Simulation summary

r2SCAN meta-GGA run on non-crystalline InGaZnO₄ formed by cooling at 3 kelvin per picosecond, 12 O atoms (those within 4 Å of the defect) at interstitial H (charge -1; as H on metal; nearest metals Zn at 1.7 Å, In at 2.0 Å, Ga at 2.4 Å, Zn at 3.0 Å and Ga at 3.1 Å) (remark: not checked against measurements; a learned potential made the glass; usually not the lowest form at this charge; without the cell's charged background, about 0.2 eV higher per unit of positive charge) finished: average initial-state O 1s core-level binding energy shift relative to the same atoms in the defect-free structure = -0.27 eV
r2SCAN meta-GGA run on a-InGaZnO (In:Ga:Zn = 3:1:2), 11 O atoms (those within 4 Å of the defect) at an O vacancy (charge +2; the missing O was bonded to 3 In; nearest metals In at 2.1 Å, In at 2.2 Å, In at 2.6 Å, In at 2.7 Å and Zn at 3.6 Å) (remark: not checked against measurements; a learned potential made the glass; without the cell's charged background, about 0.2 eV higher per unit of positive charge) finished: average initial-state O 1s core-level binding energy shift relative to the same atoms in the defect-free structure = 0.21 eV
r2SCAN meta-GGA run on indium zinc oxide (amorphous, 1 In per 1 Zn), 12 O atoms (those within 4 Å of the defect) at an O vacancy (charge 0; the missing O was bonded to 3 In and 1 Zn; nearest metals Zn at 1.9 Å, In at 2.1 Å, In at 2.2 Å, In at 2.7 Å and Zn at 3.3 Å) (remark: not checked against measurements; a learned potential made the glass; the structure isn't a minimum in HSE06; it may ionize in a larger cell) finished: average initial-state O 1s core-level binding energy shift relative to the same atoms in the defect-free structure = 0.13 eV
PBEsol on r2SCAN geometries run on TaN(001)/amorphous Al₂O₃/TaN(001) with an excess of 4.8 O atoms nm⁻², model's 14 O atoms bonded to four Al in the amorphous Al2O3 in a stack (remark: atoms' shifts narrowly missed their lab check; one small model of the interface; the stack has a lower, rebuilt form; the shift's zero is unsure by a few tenths of an eV) finished: average initial-state O 1s chemical shift referenced to the mean peak position in amorphous Al₂O₃ between 3 and 5.5 Å from the metal = 0.59 eV, minimum initial-state ΔE_B(O 1s) relative to the mean E_B at 3–5.5 Å from the metal in amorphous Al₂O₃ = -0.22 eV, max. initial-state O 1s BE shift vs. the mean BE in a-Al₂O₃, 3–5.5 Å from the metal = 1.52 eV
r2SCAN meta-GGA run on amorphous In-Ga-Zn oxide (In:Ga:Zn = 2:1:1), 9 non-hydroxyl O atoms (those within 4 Å of the defect) at interstitial H (charge -1; as a hydroxyl; nearest metals In at 2.5 Å, Zn at 2.5 Å, In at 2.6 Å, In at 2.6 Å and Zn at 2.7 Å) (remark: not checked against measurements; a learned potential made the glass; metals trap two of the electrons, and in HSE06 such forms are almost never as stable as charge +1; without the cell's charged background, about 0.2 eV higher per unit of positive charge) finished: average initial-state O 1s core-level binding energy shift relative to the same atoms in the defect-free structure = -0.11 eV
r2SCAN meta-GGA run on indium gallium oxide (amorphous, 2 In per 1 Ga), 13 O atoms (those within 4 Å of the defect) at an O vacancy (charge 0; the missing O was bonded to 3 In and 1 Ga; nearest metals In at 1.7 Å, In at 2.0 Å, Ga at 2.2 Å, In at 2.7 Å and Ga at 3.3 Å) (remark: not checked against measurements; a learned potential made the glass; includes a lasting rearrangement of the glass) finished: average initial-state O 1s core-level binding energy shift relative to the same atoms in the defect-free structure = 0.30 eV
r2SCAN meta-GGA run on a-InGaZnO (In:Ga:Zn = 1:1:4), 11 O atoms (those within 4 Å of the defect) at an O vacancy holding one H (charge -1; as H on metal; the missing O was bonded to 1 In and 2 Zn; nearest metals Zn at 1.9 Å, Zn at 1.9 Å, In at 2.5 Å, Zn at 3.0 Å and Ga at 3.1 Å) (remark: not checked against measurements; a learned potential made the glass; metals trap two of the electrons, and in HSE06 such forms are almost never as stable as charge +1; includes a lasting rearrangement of the glass; without the cell's charged background, about 0.2 eV higher per unit of positive charge) finished: average initial-state O 1s core-level binding energy shift relative to the same atoms in the defect-free structure = -0.18 eV
PBEsol on HSE06 geometries run on amorphous InGaZnO₄ capped with amorphous Al₂O₃, model's 2 O atoms bonded to two In and one Al in the amorphous InGaZnO4 in a stack (remark: atoms' shifts narrowly missed their lab check; one small model of the interface) finished: mean initial-state O 1s core-level shift (CLS), referenced to the average BE inside the a-InGaZnO₄ = -1.06 eV, min. initial-state O 1s CLS (vs. a-InGaZnO₄ interior average) = -1.48 eV, maximum initial-state O 1s core-level shift relative to the mean line inside the amorphous InGaZnO₄ = -0.64 eV
r2SCAN meta-GGA run on a-InGaZnO (In:Ga:Zn = 1:1:2), 11 O atoms (those within 4 Å of the defect) at an O vacancy (charge +2; the missing O was bonded to 2 In and 2 Zn; nearest metals Zn at 1.7 Å, In at 2.6 Å, Ga at 3.0 Å, Zn at 3.1 Å and Zn at 3.2 Å) (remark: not checked against measurements; a learned potential made the glass; includes a lasting rearrangement of the glass; without the cell's charged background, about 0.2 eV higher per unit of positive charge) finished: average initial-state O 1s core-level binding energy shift relative to the same atoms in the defect-free structure = 0.29 eV
r2SCAN meta-GGA run on a-InGaZnO (In:Ga:Zn = 1:2:1), 13 O atoms (those within 4 Å of the defect) at interstitial H (charge -1; as H on metal; nearest metals Zn at 1.5 Å, Ga at 2.1 Å, In at 3.3 Å, Zn at 3.4 Å and Ga at 3.5 Å) (remark: not checked against measurements; a learned potential made the glass; usually not the lowest form at this charge; includes a lasting rearrangement of the glass; without the cell's charged background, about 0.2 eV higher per unit of positive charge) finished: average initial-state O 1s core-level binding energy shift relative to the same atoms in the defect-free structure = 0.09 eV
r2SCAN meta-GGA run on a-InGaZnO (In:Ga:Zn = 2:2:1), 11 non-hydroxyl O atoms (those within 4 Å of the defect) at interstitial H (charge -1; as a hydroxyl; nearest metals Ga at 2.3 Å, Ga at 2.8 Å, In at 2.9 Å, Zn at 2.9 Å and In at 3.3 Å) (remark: not checked against measurements; a learned potential made the glass; metals trap two of the electrons, and in HSE06 such forms are almost never as stable as charge +1; includes a lasting rearrangement of the glass; without the cell's charged background, about 0.2 eV higher per unit of positive charge) finished: average initial-state O 1s core-level binding energy shift relative to the same atoms in the defect-free structure = 0.02 eV
r2SCAN meta-GGA run on amorphous In2O3, 12 O atoms (those within 4 Å of the defect) at an O vacancy (charge +2; the missing O was bonded to 4 In; nearest metals In at 2.0 Å, In at 2.4 Å, In at 2.5 Å, In at 2.7 Å and In at 3.2 Å) (remark: not checked against measurements; a learned potential made the glass; includes a lasting rearrangement of the glass; without the cell's charged background, about 0.2 eV higher per unit of positive charge) finished: average initial-state O 1s core-level binding energy shift relative to the same atoms in the defect-free structure = 0.11 eV
r2SCAN meta-GGA run on amorphous Ga₂O₃, 16 non-hydroxyl O atoms (those within 4 Å of the defect) at interstitial H (charge +1; as a hydroxyl; nearest metals Ga at 2.4 Å, Ga at 2.5 Å, Ga at 2.6 Å, Ga at 2.6 Å and Ga at 2.7 Å) (remark: not checked against measurements; a learned potential made the glass; without the cell's charged background, about 0.2 eV higher per unit of positive charge) finished: average initial-state O 1s core-level binding energy shift relative to the same atoms in the defect-free structure = 0.13 eV
r2SCAN meta-GGA run on amorphous Ga-Zn oxide (Ga:Zn = 2:1), 13 O atoms (those within 4 Å of the defect) at an O vacancy (charge +2; the missing O was bonded to 3 Ga; nearest metals Ga at 2.2 Å, Ga at 2.2 Å, Ga at 2.8 Å, Ga at 3.3 Å and Zn at 3.4 Å) (remark: not checked against measurements; a learned potential made the glass; includes a lasting rearrangement of the glass; without the cell's charged background, about 0.2 eV higher per unit of positive charge) finished: average initial-state O 1s core-level binding energy shift relative to the same atoms in the defect-free structure = 0.18 eV
r2SCAN meta-GGA run on amorphous In-Ga-Zn oxide (In:Ga:Zn = 1:3:6), 11 O atoms (those within 4 Å of the defect) at an O vacancy (charge +2; the missing O was bonded to 1 In, 1 Ga and 1 Zn; nearest metals Ga at 2.3 Å, Zn at 2.4 Å, In at 2.5 Å, Ga at 2.7 Å and Zn at 3.2 Å) (remark: not checked against measurements; a learned potential made the glass; without the cell's charged background, about 0.2 eV higher per unit of positive charge) finished: average initial-state O 1s core-level binding energy shift relative to the same atoms in the defect-free structure = 0.19 eV
r2SCAN meta-GGA run on amorphous In-Ga-Zn oxide (In:Ga:Zn = 3:1:1), 20 O atoms (those within 4 Å of the defect) at an O vacancy holding one H (charge -1; as H on metal; the missing O was bonded to 2 In and 1 Zn; nearest metals Ga at 1.1 Å, Zn at 1.8 Å, Zn at 2.0 Å, In at 3.3 Å and Zn at 3.4 Å) (remark: not checked against measurements; a learned potential made the glass; it may ionize in a larger cell; metals trap two of the electrons, and in HSE06 such forms are almost never as stable as charge +1; without the cell's charged background, about 0.2 eV higher per unit of positive charge) finished: average initial-state O 1s core-level binding energy shift relative to the same atoms in the defect-free structure = -0.09 eV